Calculated properties

NaGaSe2 (I-42d)
functional: PBEsol
formation energy: -0.8 eV/atom

ScGe2TaO6 (Fm-3m)
functional: PBE
volume: 13 Å³/atom

SiGe3C4 (P-43m), +2% [001] uniaxial strain, lateral dimensions fixed
functional: GFN1-xTB (tight binding)
calculated band gap: 2.9 eV

CdSnO2 (P-6m2)
functional: rVV10
density of states within about 0.2 eV of the Fermi level: 0.262 states/eV per atom